1. SrCuAs (I4_1md): r²SCAN mean Bader charge (Sr) 1.41 e, mean Bader charge (Cu) -0.14 e, mean Bader charge (As) -1.28 e
2. La5Sn2Bi (I4/mcm): r²SCAN energy of formation -0.87 eV/atom
3. Rb3Tl3CaBr8 (R-3m): r2SCAN+rVV10 calculated band gap 3.85 eV
4. SrLu2F8 (C2/m): r²SCAN mean electron mass 0.66 m_e
5. GaAl3N4 (Pmn21): r²SCAN hole mass (along c) 0.49 m_e, hole mass (along a) 3.2 m_e, hole mass (along b) 3.2 m_e
6. Ti6FeGa2 (P-62m): r²SCAN plasma frequency 3.12 eV, rms Fermi velocity 2.51 ×10⁵ m/s, resistivity times mean free path 13.9 ×10⁻¹⁶ Ω m², lowest plasma frequency 2.06 eV, highest plasma frequency 4.55 eV, resistivity times mean free path along best axis 7.60 ×10⁻¹⁶ Ω m²
7. Sr3Ca12Ag (P4/mmm): r²SCAN nearest neighbours (Ca–Ag) 3.50 Å, nearest neighbours (Ca–Ca) 3.50 Å, nearest neighbours (Sr–Ca) 3.99 Å
8. Cr3O5 (C2/c): r2SCAN+U electrons per atom (filled shells, Cr 3d) 4.0, band centre from the Fermi level (filled shells, Cr 3d) -3.19 eV, electrons per atom (filled shells, O 2p) 4.9, band centre from the Fermi level (filled shells, O 2p) -4.32 eV
9. C7H5Cl2NO (Cc): r2SCAN+rVV10 field gradient Vzz (O) -14.5 ×10²¹ V/m², field gradient's asymmetry (O) 0.21, quadrupole coupling size (O) 8.99 MHz, highest NQR line (O) 2.67 MHz, field gradient Vzz (N) -5.60 ×10²¹ V/m², field gradient's asymmetry (N) 0.67
10. BaCaMg (P4/nmm): r²SCAN absorption of a small sphere in water (400 to 700 nm) 63 μm²/μm³, absorption of a small sphere in water (700 to 1350 nm) 7.3 μm²/μm³
11. Ca2Pd3Sb2 (C2/m): r²SCAN states at the Fermi level 0.41 per eV per atom
12. Rb2In2B2P4O16(OH)2 (P-1): r²SCAN mean Bader basin volume (Rb) 24.8 Å³, mean Bader basin volume (In) 11.5 Å³, mean Bader basin volume (H) 2.5 Å³, mean Bader basin volume (B) 1.1 Å³, mean Bader basin volume (P) 2.8 Å³, mean Bader basin volume (O) 15.6 Å³